Computed values

Task: estimate the DFT (PBEsol) result for As substituting for P in LaIrCoP2 in I-4m2 (25% As).
Answer: electronic density of states near the Fermi level (within about 0.4 eV) 0.662 states/eV per atom

Q: What does vdW-DF-C09 give for monoclinic As₉SeS₅ in Cm?
A: The electronic density of states near the Fermi level (within about 0.4 eV) is 0.397 states/eV per atom.

Q: What does DFT (r2SCAN) give for La2Cu3GaGe4 in P-4m2?
A: The electronic density of states near the Fermi level (within about 0.4 eV) is 0.255 states/eV per atom.

Task: estimate the DFT (r2SCAN) result for the Ir_Pt defect (site 1 of 3) in tetragonal Fe₂Co₃Pt₅ in P4/mmm (10% Ir).
Answer: electronic density of states near the Fermi level (within about 0.4 eV) 0.705 states/eV per atom, spin polarization near E_F -53.76 %, total spin moment per cell 28.96 μB and maximum site-projected spin moment 3.191 μB

Q: What does mBEEF give for vanadium substituting for Cr in rhombohedral Cr₃C₂ in R3̄c (1 in 24)?
A: The electronic density of states near the Fermi level (within about 0.4 eV) is 1.001 states/eV per atom.

Task: estimate the HSEsol result for B19 TiPt in Pmma.
Answer: electronic density of states near the Fermi level (within about 0.4 eV) 0.598 states/eV per atom

Task: estimate the WC result for a neutral Te-on-In antisite in a sheet of InSb2Te4 (28-atom cell).
Answer: electronic density of states near the Fermi level (within about 0.4 eV) 0.382 states/eV per atom

Task: estimate the DFT (PBEsol) result for tetragonal LaNiGe₃ in I4mm.
Answer: electronic density of states near the Fermi level (within about 0.4 eV) 0.279 states/eV per atom

Q: What does r²SCAN+SOC give for the Br_Se defect in tetragonal Hf₅Se₄ in I4/m (1 in 12)?
A: The electronic density of states near the Fermi level (within about 0.4 eV) is 0.440 states/eV per atom.

Q: What does DFT (r2SCAN) give for the N_C defect in hexagonal HfZrCS in P6̄m2 (1 in 8)?
A: The electronic density of states near the Fermi level (within about 0.4 eV) is 0.240 states/eV per atom.

Task: estimate the TM result for monoclinic Pd₃Ag₂Al in C2/m.
Answer: electronic density of states near the Fermi level (within about 0.4 eV) 0.271 states/eV per atom

Q: What does DFT (r2SCAN) give for the neutral V_Si defect (next to 2 Ge, 2 Mo, 2 Si and 2 Ta) in monoclinic TaMo₃Ge₄Si₄ in Pm (24-atom cell)?
A: The electronic density of states near the Fermi level (within about 0.4 eV) is 0.370 states/eV per atom.